Calculated properties

compound & symmetry & theory & result \\
\hline
tetragonal ZnPd₃Hf₈ & P4/mmm & r²SCAN & free-carrier plasma energy without interband screening 3.72 eV; smallest principal value of unscreened ħω_p 3.09 eV; energy of the lowest plasmon mode 13.36 eV; plasmonic figure of merit −ε′/ε″ at 633 nm 0.03; percentage of solar radiation absorbed by an opaque slab 43 %; luminous transmittance of a 10 nm thick film 21 % \\
rhombohedral Sc₂SbTe & R3̄m & r2SCAN+rVV10 & free-carrier plasma energy without interband screening 4.14 eV; smallest principal value of unscreened ħω_p 3.89 eV; energy of the lowest plasmon mode 16.20 eV; percentage of solar radiation absorbed by an opaque slab 60 %; luminous transmittance of a 10 nm thick film 42 %; hyperbolic spectral bandwidth Δ(ħω) 0.00 eV \\